{"formula": "NH₂-terminated α-cristobalite SiO₂(101) (4.9 NH₂/nm²)", "case": "reaction N-H* + Hf(MeCp)2Me(OMe) → N-Hf(MeCp)2(OMe)* + CH4 (Hf(MeCp)2Me(OMe) = methoxo(methyl)bis(methylcyclopentadienyl)hafnium), 1.63 nm² cell, gas at 10 Pa", "xc": "transition-state theory on r2SCAN+rVV10", "remark": "this method missed its lab check on sticking probabilities; the slab has a lower form; the surface is metastable, as it has a lower form; with estimated vibrations", "log10 of the net rate per site in s⁻¹ at 150 °C, ignoring competing reactions": -8.9, "log10 of the net rate per site in s⁻¹ at 250 °C, ignoring competing reactions": -8.1, "log10 of the net rate per site in s⁻¹ at 350 °C, ignoring competing reactions": -7.5, "log10 of the net rate per site in s⁻¹ at 450 °C, ignoring competing reactions": -7.0}
{"formula": "(NH₂ + H)/Si(100)-(2×1) (1 NH₂ and 1 H per dimer, all NH₂ on the same side of the row)", "case": "reaction [C4H9S]* + HfCl4 → Cl* + [C4H9S]HfCl3 at a full inhibitor layer of butanethiol (bound by BuSH + NH2* → C4H9S* + NH3; 3.4 per nm²), less one molecule per cell,, 1.18 nm² cell, gas at 10 Pa", "xc": "transition-state theory on HSE06-D3(BJ)//r2SCAN+rVV10", "remark": "not checked against measurements; an unconfirmed saddle; the separated products may be too high; with estimated vibrations", "log10 of the net rate per site in s⁻¹ at 150 °C, ignoring competing reactions": -7.5, "log10 of the net rate per site in s⁻¹ at 250 °C, ignoring competing reactions": -2.2, "log10 of the net rate per site in s⁻¹ at 350 °C, ignoring competing reactions": 0.2}
{"formula": "clean Cu(100) surface", "case": "reaction [C4H9S]* + Hf(NMe2)4 → NMe2* + [C4H9S]Hf(NMe2)3* (Hf(NMe2)4 = tetrakis(dimethylamido)hafnium) at a full inhibitor layer of butanethiol (bound by BuSH → C4H9S* + ½ H2; 5.9 per nm²), 1.01 nm² cell, gas at 10 Pa", "xc": "transition-state theory on r2SCAN+rVV10", "remark": "not checked against measurements; a higher saddle may lie on the way; a product has no bond to the surface, and might desorb; a surface atom is drawn up, over an unknown barrier; an inhibitor lifts off the surface, over an unknown barrier; from a constrained structure, not a true saddle; includes a rearrangement of the surface; the product can fall back, so it assumes a further step that takes 1 s; the separated products may be too high; the top may be a constrained point on the way into the layer; with estimated vibrations", "log10 of the net rate per site in s⁻¹ at 150 °C, ignoring competing reactions": -40.1, "log10 of the net rate per site in s⁻¹ at 250 °C, ignoring competing reactions": -36.0, "log10 of the net rate per site in s⁻¹ at 350 °C, ignoring competing reactions": -33.2}
{"formula": "clean W(110) surface", "case": "reaction [C6H6N]* + HfCp2Me2 → Me* + [C6H6N]Hf(C5H5)2Me* (HfCp2Me2 = bis(cyclopentadienyl)dimethylhafnium) at a full inhibitor layer of aniline (bound by aniline → C6H6N* + ½ H2; 2.7 per nm²), 1.48 nm² cell, gas at 10 Pa", "xc": "transition-state theory on rev-vdW-DF2//r2SCAN+rVV10", "remark": "not checked against measurements; from a constrained structure, not a true saddle; its electronic state is in doubt; the product can fall back, so it assumes a further step that takes 1 s; with estimated vibrations", "log10 of the net rate per site in s⁻¹ at 150 °C, ignoring competing reactions": -4.4, "log10 of the net rate per site in s⁻¹ at 250 °C, ignoring competing reactions": -6.8, "log10 of the net rate per site in s⁻¹ at 350 °C, ignoring competing reactions": -8.4}